Calculated properties

According to PBEsol, Si: the Si(001) surface with 1 C, 1 O and 1 H added, structure 54d61c has an energy from the start of 0.33 eV.